1. Ba3FeTa2O9 (P-3m1), neutral O vacancy (next to 2 Ta), 30-atom cell: GGA-PBEsol density of states within about 0.4 eV of the Fermi level 0.253 states/eV per atom, spin polarisation near the Fermi level -75.13 %, net spin moment of the cell 7.027 μB, largest spin moment on one atom 3.403 μB